Calculated properties

GGA-PBEsol run on stannite copper zinc germanium sulfide (I-42m), -1.5% biaxial strain in the (001) plane finished: frequency of the lowest Γ-point optical mode (negative values denote imaginary frequencies) = 80.33 cm-1
DFT-LDA run on alpha-PbF2 (Pnma) finished: energy relative to the fluorite phase = 1.120 meV per atom
LAK run on Li2TlPO4 (I-42m), -0.5% uniaxial strain along [100] finished: elastic strain energy = 0.011 meV per atom, uniaxial stress σ (positive in tension) = -0.153 GPa
DFT-LDA run on MgZn2S3 (Immm) finished: formation energy per atom = -0.93 eV/atom
PET-OMat-S (machine-learned potential) run on MgIn8 (I4/mmm) finished: frequency of the lowest Γ-point optical mode (negative values denote imaginary frequencies) = 29.53 cm-1
HSE run on Al4NPAs2 (Pm) (remark: doubtful: it includes the strain energy of another functional's geometry) finished: formation energy per atom = -0.65 eV/atom
r²SCAN run on CsCl-type LuZn finished: lattice constant a = 3.460 Å, density ρ = 9.635 g/cm³, average nearest-neighbor distance ⟨d_NN⟩ = 2.996 Å [experiment: a = 3.491 Å (CsCl type, 298 K)]
MACE-MPA-0+D3(BJ) (machine-learned potential) run on wolframite-type gallium tantalate (P2/c), +1.2% biaxial strain in the (001) plane finished: frequency of the lowest Γ-point optical mode (negative values denote imaginary frequencies) = 105.8 cm-1
GGA-PBEsol run on Cs4Na2AsP (P-6m2) finished: θ_D from the mean sound velocity = 131.6 K
OFR2 run on BaCu2 (Fd-3m) finished: V/N = 20.2 Å^3/atom
PBEsol+U run on PrCu2B2 (Fmmm) finished: magnetization M = 0.40 Bohr magnetons per atom
DFT-LDA run on RuAl7 (Fmmm) (remark: doubtful: the average over energy may be far from the value at the Fermi level itself, and can even change the other way) finished: DOS within ~0.2 eV of E_F = 0.372 states/eV per atom
PET-OMAD-S (machine-learned potential) run on zincblende beryllium sulfide (F-43m) finished: directionally averaged lattice thermal conductivity κ_L at 300 K = 205.5 W/mK, mean κ_lat of the monoisotopic crystal at T = 300 K = 228.5 W/mK
HSE run on Ti3CuAl2 (P4/mmm) finished: bulk modulus K = 124 GPa
r²SCAN run on Mn3PtN antiperovskite (remark: not the ground state; without LO-TO splitting) finished: maximum zone-center phonon frequency (no LO-TO splitting) = 599 cm-1
PET-MAD-S 1.6 (machine-learned potential) run on B20 RuGe (P213) (remark: without LO-TO splitting) finished: maximum zone-center phonon frequency (no LO-TO splitting) = 289 cm-1